Simulation summary

| crystal | symmetry | case | theory | remark | result | lab value |
|---|---|---|---|---|---|---|
| ZrSiO4 | P4/nbm | - | DFT (LDA) | doubtful | hole effective mass mh* harmonically averaged over directions 1.865 m₀ | - |
| AlB5N6 | #38 | at 4 GPa | GFN1-xTB (tight binding) | doubtful | hole effective mass mh* harmonically averaged over directions 1.805 m₀ | - |
| PtHfS2Se2 | #44 | - | DFT-PBE | doubtful | hole effective mass mh* harmonically averaged over directions 1.265 m₀ | - |
| paraelectric LiNbO3 | R-3c | - | SCAN | - | hole effective mass mh* harmonically averaged over directions 1.878 m₀ | - |
| Ge2Sb2S5 | P-3m1 | - | DFT-PBE | - | hole effective mass mh* harmonically averaged over directions 0.364 m₀ | - |
| R-phase bismuth ferrite | - | +1.2% (0001) biaxial strain | DFT-PBEsol | - | hole effective mass mh* harmonically averaged over directions 3.162 m₀; max. atomic spin moment ms 3.473 μB; strain energy Es 3.322 meV atom⁻¹; average of the two in-plane principal stresses (tension taken as positive) 3.644 GPa | unstrained BiFeO3 (R3c): ordered moment 3.8 μB (for Fe, approximate) |
| TiSn2Si3O12 | P2 | +2% biaxial strain in the (100) plane | DFT-PBEsol | doubtful | hole effective mass mh* harmonically averaged over directions 5.792 m₀ | - |
| BSb | F-43m | - | DFT-PBE | - | hole effective mass mh* harmonically averaged over directions 0.204 m₀ | - |